Computed values

1. RbMnRu$_{2}$O$_{8}$ [#2], 99Ru Mössbauer spectrum: r²SCAN Ru isomer shift relative to Ru metal 0.39 mm/s, ruthenium nuclear quadrupole coupling e²Qq 0.52 mm/s, zz component of the Ru electric-field-gradient tensor in its principal axis system 6.77 ×10²¹ V/m², EFG asymmetry (Ru) 0.58
2. In$_{2}$PoS$_{4}$ [#87]: r²SCAN+rVV10 shifted to the HSE06 gap long-wavelength limit of the optical refractive index n$_{∞}$ 2.67, electronic contribution to the dielectric constant 7.12, refractive index at 589 nm 2.92, optical anisotropy Δn in the long-wavelength limit 0.347, birefringence at a wavelength of 589 nm 0.488, direct absorption edge (α = 1 μm⁻¹) 2.67 eV